According to r2SCAN+rVV10, Cl2 adsorbed on bare α-quartz SiO2(0001), closed by siloxane bridges (coverage 0.70 per nm², intact) has a shortest nonbonded distance from adsorbate Cl to surface O of 3.39 Å and a largest change in Cl-Cl bond length on adsorption of -0.001 Å.